Simulation summary

Calculations on InAl5N6 [R3] with DFT (r2SCAN) yield a Debye temperature Θ_D from the average sound velocity of 782.2 K.

Calculations on In2GaP2Sb [Cm] with PET-OMat-S (machine-learned potential) yield a Debye temperature Θ_D from the average sound velocity of 265.5 K.

In the lab, CuInSe2 (chalcopyrite, I-42d) shows a Debye temperature of 218 K. Calculations on CuInSe2 [P-4m2] with DFT (PBEsol) yield a Debye temperature Θ_D from the average sound velocity of 227.4 K.

Calculations on TlPbGaF6 [P3] with DFT (r2SCAN) yield a Debye temperature Θ_D from the average sound velocity of 178.9 K.

Calculations on In2GaAlSb4 [Pm] with PET-OMat-S (machine-learned potential) yield a Debye temperature Θ_D from the average sound velocity of 210.9 K.

Calculations on MgYPdCu [F-43m] with DFT (PBEsol) yield a Debye temperature Θ_D from the average sound velocity of 243.1 K.

With DFT (PBEsol), we obtain for MgBe2S3 [Cc] a Debye temperature Θ_D from the average sound velocity of 537.3 K.

With DFT (PBEsol), we obtain for BaCu2Sn2 [C2/m] a Debye temperature Θ_D from the average sound velocity of 241.5 K.

With DFT (PBEsol), we obtain for TlZnInCl6 [P312] a Debye temperature Θ_D from the average sound velocity of 160.9 K.

Calculations on YScZnNi [F-43m] with DFT (PBEsol) yield a Debye temperature Θ_D from the average sound velocity of 251.4 K.

Calculations on Fe2CoSn [F-43m] with BEEF-vdW yield a Debye temperature Θ_D from the average sound velocity of 362.0 K.

Calculations on Ta4AgPd5 [Cmmm] with DFT (PBEsol) yield a Debye temperature Θ_D from the average sound velocity of 309.9 K.